Calculations on Mg3La3PdIn2 (P-62m) with BEEF-vdW yield a DOS within ~0.2 eV of E_F of 0.954 states/eV per atom.
With PET-OMAD-S+D3(BJ) (machine-learned potential), we obtain for the (010) CsPbAs surface (R3m) (6.5 Å thin film) an E_surf of 0.5 J m-2.
Calculations on a P_Ge center (site 4 of 4) in Si5CGe4 (P1) (substitution level 1/12) with r2SCAN meta-GGA (remark: doubtful: the cells may differ in a second way, such as a distortion that only some of them made, so their differences needn't come from the stated change) yield a DOS within ~0.4 eV of E_F of 0.097 states/eV per atom.
Calculations on Co2Pt2Cu (Imm2) with EAM (force field) yield a bulk elastic modulus of 194 GPa.
With DFT-LDA, we obtain for a neutral V_Te center in BeGaAlTe4 (I-4) (vs. pure elements, 35 atoms/cell) (remark: doubtful: it includes the strain energy of another functional's geometry) an E_form of 2.6 eV.
Calculations on the (10-10) Sc3IrRh2Sn3 surface (P-62m) (19.2 Å thin film) with rev-vdW-DF2 yield a DOS within ~0.2 eV of E_F of 0.712 states/eV per atom.
Calculations on an Au_Zn center (12-fold site) in Zr3Zn3N (Fd-3m) (substitution level 1/12) with OFR2 yield a DOS within ~0.4 eV of E_F of 0.649 states/eV per atom.
Calculations on a neutral V_Si center in MgRhSi2 (Cmcm) (32-site supercell) with optB88-vdW yield a DOS within ~0.4 eV of E_F of 0.298 states/eV per atom.
With WC, we obtain for a thin film exposing the (10-10) face of TaPd3 (~14 Å slab cut parallel to {10-10} of the hexagonal parent structure, with Ni occupying the outermost Pd sites) an E_vac − E_F of 4.7 eV.
Calculations on a neutral Al vacancy in CrIrAl2 (Fm-3m) (32-atom cell, from the pure elements) with DFT (PBEsol) yield an E_form of 2.0 eV.
With HSE06+D3(BJ), we obtain for a 2D sheet of NbW2MoS8 (Pm) (number of layers: 2) a DOS within ~0.2 eV of E_F of 0.197 states/eV per atom.
Calculations on LiCaSn (P-6m2) with MACE-MPA-0 (machine-learned potential) yield a V/N of 25 Å³/atom.